Calculated properties

Crystal & Space group & System & Theory & Remark & Result \\
\hline
Ca2Pt2CoNiP4 & C222 & - & PBEsol+DMFT & - & largest lasting moment of a d shell in the paramagnet 0.738 μB; largest instantaneous moment of a d shell 1.484 μB; mass enhancement of the quasiparticles 1.859 \\
PtPd3 & R-3m & - & PBEsol+DMFT & - & largest lasting moment of a d shell in the paramagnet 0.106 μB; largest instantaneous moment of a d shell 0.735 μB; mass enhancement of the quasiparticles 1.145 \\
Ti3SnO8 & P-43m & - & PBEsol+DMFT & - & largest lasting moment of a d shell in the paramagnet 0.000 μB; largest instantaneous moment of a d shell 1.147 μB \\
LiHfPdAl & F-43m & - & PBEsol+DMFT & - & largest lasting moment of a d shell in the paramagnet 0.016 μB; largest instantaneous moment of a d shell 0.835 μB \\
vanadium diboride (VB2) & R-3m & - & PBEsol+DMFT & - & largest lasting moment of a d shell in the paramagnet 0.201 μB; largest instantaneous moment of a d shell 1.777 μB; mass enhancement of the quasiparticles 1.253 \\
YTi3 & P6_3/mmc & - & PBEsol+DMFT & - & largest lasting moment of a d shell in the paramagnet 0.231 μB; largest instantaneous moment of a d shell 1.687 μB; mass enhancement of the quasiparticles 1.244 \\
PtNiTe4 & P2/m & - & PBEsol+DMFT & - & largest lasting moment of a d shell in the paramagnet 0.039 μB; largest instantaneous moment of a d shell 0.757 μB; mass enhancement of the quasiparticles 1.024 \\
Au2Pd2SnSb & I4mm & - & PBEsol+DMFT & - & largest lasting moment of a d shell in the paramagnet 0.020 μB; largest instantaneous moment of a d shell 0.661 μB; mass enhancement of the quasiparticles 1.013 \\
Mg2VTaN4 & P2/m & on the lattice of Mg2TiTaN4 & PBEsol+DMFT & - & largest lasting moment of a d shell in the paramagnet 1.480 μB; largest instantaneous moment of a d shell 2.069 μB; mass enhancement of the quasiparticles 3.412 \\
YNbGa & P4/nmm & - & PBEsol+DMFT & - & largest lasting moment of a d shell in the paramagnet 0.094 μB; largest instantaneous moment of a d shell 1.751 μB; mass enhancement of the quasiparticles 1.062 \\
TaNbMoP3 & R3 & - & PBEsol+DMFT & - & largest lasting moment of a d shell in the paramagnet 0.079 μB; largest instantaneous moment of a d shell 1.740 μB; mass enhancement of the quasiparticles 1.065 \\
Heusler Co2MnGa & - & +4.5% uniaxial strain along [111] & PBEsol+DMFT & - & largest lasting moment of a d shell in the paramagnet 3.352 μB; largest instantaneous moment of a d shell 3.552 μB \\
Sr2CrNbO6 & C2/m & - & PBEsol+DMFT & not the ground state & largest lasting moment of a d shell in the paramagnet 2.876 μB; largest instantaneous moment of a d shell 3.035 μB \\
MnCo2In3 & Cmmm & - & PBEsol+DMFT & - & largest lasting moment of a d shell in the paramagnet 3.410 μB; largest instantaneous moment of a d shell 3.578 μB \\
vanadium monohydride (VH) & Cccm & - & PBEsol+DMFT & - & largest lasting moment of a d shell in the paramagnet 0.115 μB; largest instantaneous moment of a d shell 1.821 μB; mass enhancement of the quasiparticles 1.264 \\
Co2RuSi2 & I4/mmm & +2% biaxial strain in the (001) plane & PBEsol+DMFT & - & largest lasting moment of a d shell in the paramagnet 0.415 μB; largest instantaneous moment of a d shell 1.559 μB; mass enhancement of the quasiparticles 1.466 \\
WRuAg2 & Cmcm & - & PBEsol+DMFT & - & largest lasting moment of a d shell in the paramagnet 0.070 μB; largest instantaneous moment of a d shell 1.517 μB; mass enhancement of the quasiparticles 1.049 \\
Cs2MoF5 & P4/mmm & - & PBEsol+DMFT & not the ground state & largest lasting moment of a d shell in the paramagnet 2.853 μB; largest instantaneous moment of a d shell 2.949 μB \\
TiIrRhCd & F-43m & - & PBEsol+DMFT & - & largest lasting moment of a d shell in the paramagnet 0.043 μB; largest instantaneous moment of a d shell 1.544 μB; mass enhancement of the quasiparticles 1.104 \\
wolframite-type nickel molybdate & P2/c & +1.2% uniaxial strain along [100] & PBEsol+DMFT & not the ground state & largest lasting moment of a d shell in the paramagnet 1.836 μB; largest instantaneous moment of a d shell 1.887 μB \\
CoSnSi & F-43m & - & PBEsol+DMFT & - & largest lasting moment of a d shell in the paramagnet 0.037 μB; largest instantaneous moment of a d shell 1.308 μB; mass enhancement of the quasiparticles 1.173 \\
Mn3Ge & I4/mmm & - & PBEsol+DMFT & not the ground state & largest lasting moment of a d shell in the paramagnet 2.015 μB; largest instantaneous moment of a d shell 2.627 μB \\
Co3CuAl2 & P4mm & - & PBEsol+DMFT & - & largest lasting moment of a d shell in the paramagnet 0.644 μB; largest instantaneous moment of a d shell 1.503 μB; mass enhancement of the quasiparticles 2.022 \\
orthorhombic SrCuO2 & - & - & PBEsol+DMFT & - & largest lasting moment of a d shell in the paramagnet 0.794 μB; largest instantaneous moment of a d shell 0.922 μB \\